Computed values

crystal; symmetry; system; functional; result
monoclinic MgTi₂O₂(AsO₄)₂; #14; -; the RPA on the rivals' mixture (on r²SCAN's orbitals); energy above the mixture of competing phases (RPA) 27 meV atom⁻¹
CrTe7O16; P1; (1-11) surface; r2SCAN; E_surf 0.5 J/m2
Cu2Mg10Zn13Te24; Pm; -; r2SCAN; formation energy ΔEcp relative to the most competing phases 33 meV atom⁻¹
orthorhombic Ca₃O(CO₄); #63; -; r2SCAN; "calculated density 3.44 g cm⁻³; cohesive energy Ec 5.77 eV/atom"
Cs8Pb7SnO12; Pm; -; HSE06; calculated energy gap 3.1 eV
rhombohedral Cs₃Ti₁₂N₁₆; #166; -; r2SCAN; "calculated density 5.12 g cm⁻³; formation energy ΔEcp relative to the most competing phases 38 meV atom⁻¹; cohesive energy Ec 5.88 eV/atom; N(EF) 0.25 per eV per atom"
hexagonal Ta₅Si₃B; #193; -; r2SCAN; "rigidity modulus 146 GPa; elastic modulus 362 GPa"
Lu8YAl7O24; P-1; -; PBE0; volume per atom 10 Å3/atom
orthorhombic ThNiCu; #62; -; PBEsol; "rigidity modulus 33 GPa; elastic modulus 90 GPa"
cubic Rb₂Sn₂O₃; #199; -; r²SCAN+rVV10; "rigidity modulus 17 GPa; elastic modulus 43 GPa"
cubic SnMoO₄; #198; (110) surface plane; r2SCAN; E_surf 0.3 J/m2
tetragonal Ti₃W₂NiCu₃; #107; -; r2SCAN; volume per atom 14 Å3/atom